Simulation summary

the reaction Ti(CH3CH(CH3)O)3(NH2)* → Ti(CH3CH(CH3)O)3* + NH2* on N/Ti-terminated TiN(100) was studied in rev-vdW-DF2, where its r(Ti···N) of the scissile bond in the transition structure equals 4.23 Å, its magnitude of the imaginary vibrational wavenumber at the saddle point, slab kept rigid equals 81 cm⁻¹, its net adsorbate charge at the transition state from Bader analysis equals -0.84 e and its ZPVE correction to the forward barrier height equals -0.06 eV.